Simulation summary

Within r2SCAN meta-GGA, TiZr2NbN4 (No. 25) is found to have a volume of 11 Å³/atom.